First-principles data

Crystal; Symmetry; Method; Result
CsCl-type TlI; Pm-3m; PBE0; magnetization M 0.0 Bohr magnetons per atom
LiInS2; Pna21; r2SCAN+rVV10; κL along the highest-κ direction at 300 K (r2SCAN, BTE) 7.29 W/m-K
BiO3Y; R3c; a switching path (energies and Berry phases in r2SCAN); ideal switching field 18.7 MV/cm
TiSe5; Cmcm; vdW-DF3-opt2; "theoretical density 5.11 g/cm^3; energy relative to the most stable decomposition products -12 meV/atom; D(EF) 0.01 per eV per atom"
(01-18)-oriented Co4Fe3Si surface; R-3m; DFT (r2SCAN); γ_surf 2.5 J/m2
(110)-oriented Fe13Ga3 surface; Pm-3m; DFT (r2SCAN); γ_surf 2.1 J/m2
Cs5Ga3Se7; C2/m; an optimally tuned hybrid (PBE-based); "tuned short-range Fock exchange fraction α 36.5 %; ⟨r²⟩ − ⟨r⟩² of the Wannier function used for tuning 2.89 Å²"
(110)-oriented Fe4GeRh surface; P4/mmm; DFT (r2SCAN); work function Φ 4.7 eV
T2-B2SiV5; -; r2SCAN, from the Fermi surface; average plasma frequency 3.04 eV
Ga4Sb2SnTe; I-42m; r2SCAN+rVV10; κL along the highest-κ direction at 300 K (r2SCAN, BTE) 14.80 W/m-K
Heusler Co2GaHf; -; DFT (r2SCAN); formation enthalpy -0.5 eV atom⁻¹
InNi4Sb; P-6m2; r2SCAN+rVV10; "width of the spectral range with hyperbolic behavior 0.00 eV; chroma C* 5; lightness index L* 73.4; a* (+ red, − green) -1; color coordinate b* 5; lowest principal plasma energy 3.47 eV"